Q: What does AM05 give for intermetallic AlNi2Cu3 (space group P6/mmm)?
A: The formation energy is 0.00 eV per atom.

Q: What does DFT-PBEsol give for ordered Cs0.25Rb0.25Li0.5Br0.75Cl0.25 (space group Amm2)?
A: The formation energy is -1.81 eV per atom.

Task: estimate the PBEsol+D3(BJ) result for magnesium cadmium telluride (Mg2Cd5Te7) (space group R3m) (remark: doubtful: it includes the strain energy of another functional's geometry).
Answer: formation energy -0.39 eV per atom

Task: estimate the PET-OMAD-S (machine-learned potential) result for titanium telluride (Ti2Te) (space group P6_3/mmc).
Answer: formation energy -0.35 eV per atom

Task: estimate the rVV10 result for BaAl2Se4 (space group I422) (remark: doubtful: it includes the strain energy of another functional's geometry).
Answer: formation energy -1.31 eV per atom

Task: estimate the BEEF-vdW result for SrMgRh2Ge2 (space group P-3m1).
Answer: formation energy -0.67 eV per atom

Task: estimate the BEEF-vdW result for Ta3CN2 (space group Ima2) (remark: doubtful: it includes the strain energy of another functional's geometry).
Answer: formation energy -0.84 eV per atom

Q: What does vdW-DF-cx give for La3InO (space group P4/mmm)?
A: The formation energy is -1.42 eV per atom.

Q: What does BEEF-vdW give for Ga4As3Sb (space group I-42m)?
A: The formation energy is -0.29 eV per atom.

Q: What does HSE06+D3(BJ) give for ZnAsSe2S (space group P-1)?
A: The formation energy is -0.31 eV per atom.

Task: estimate the DFT-PBEsol result for SrAu2SiSSe3 (space group P1).
Answer: formation energy -0.70 eV per atom

Q: What does r2SCAN+D3(BJ) give for B6SbP5 (space group P31m)?
A: The formation energy is -0.31 eV per atom.

Task: estimate the mBEEF result for Sr3Sc2Cu2O5Te2 (space group I4/mmm) (remark: doubtful: it includes the strain energy of another functional's geometry).
Answer: formation energy -2.53 eV per atom

Task: estimate the DFT-PBEsol result for Fr5CuO2Te (space group P4/mmm).
Answer: formation energy -0.97 eV per atom

Task: estimate the DFT-PBEsol result for cesium potassium gold phosphide (CsKAuP) (space group P2_1/m).
Answer: formation energy -0.46 eV per atom

Q: What does PBEsol+D3 give for strontium aluminum phosphide (SrAl2P2) (space group P6_3/mmc)?
A: The formation energy is -0.75 eV per atom.

Task: estimate the hybrid DFT (HSE06) result for Al2B3P4Sb (space group R3m).
Answer: formation energy -0.18 eV per atom

Q: What does MS-B86bl give for Sc3BC3 (space group P4/mmm)?
A: The formation energy is -0.58 eV per atom.

Q: What does DFT-PBEsol give for barium strontium calcium sulfide (BaSr3Ca2S6) (space group Cm)?
A: The formation energy is -2.18 eV per atom.

Task: estimate the r2SCAN+D3(BJ) result for Cd4MgHgSe5Te (space group Cm).
Answer: formation energy -0.72 eV per atom

Task: estimate the WC result for ordered HgS0.4Te0.6 (space group I-4m2).
Answer: formation energy -0.23 eV per atom

Task: estimate the DFT (r2SCAN) result for intermetallic WAu2Ag (space group P4/mmm).
Answer: formation energy 0.24 eV per atom

Task: estimate the MS1 result for LiTcF6 (space group Fm-3m).
Answer: formation energy -2.20 eV per atom

Q: What does RPA@r2SCAN give for intermetallic SrZrPd2 (space group P4/mmm)?
A: The formation energy is -0.60 eV per atom.